Simulation summary

AlLiCl4 (space group I4_1/a); r2SCAN+rVV10; net spin moment 0.00 μB per atom
MgRb2GeCl6 (space group Amm2); r2SCAN+rVV10; net spin moment 0.00 μB per atom
BePd3La (space group Pm-3m); DFT (PBEsol); net spin moment 0.00 μB per atom
VNbK2O6 (space group Imm2); r2SCAN meta-GGA; net spin moment 0.00 μB per atom
HgSnP2Se6 (space group P-1); r2SCANh; net spin moment 0.00 μB per atom
Al3GaNi3Si2 (space group I-4m2); r2SCAN meta-GGA; net spin moment 0.00 μB per atom
NbOI2 (space group C2); r2SCAN+rVV10; net spin moment 0.00 μB per atom
CsBe2BO3F2 (space group R32); r2SCAN meta-GGA; net spin moment 0.00 μB per atom
SrLa3InSe3 (space group Pm-3m); r2SCAN+rVV10; net spin moment 0.00 μB per atom
TlLiSe (space group Pnma); r2SCAN meta-GGA; net spin moment 0.00 μB per atom
TaNb2Te4 (space group P21/m); r2SCAN+rVV10; net spin moment 0.00 μB per atom
NbCu3Se2S2 (space group Cmm2); HSE06 hybrid DFT; net spin moment 0.00 μB per atom
Pt2Mg2Sr (space group I4/mmm); r2SCAN meta-GGA; net spin moment 0.00 μB per atom
Ga2SiF6 (space group P-3m1); r2SCAN+rVV10; net spin moment 0.00 μB per atom
Na5H5O4 (space group Cc); DFT (PBEsol); net spin moment 0.00 μB per atom
Rh3W (space group P6_3/mmc); r2SCAN meta-GGA; net spin moment 0.00 μB per atom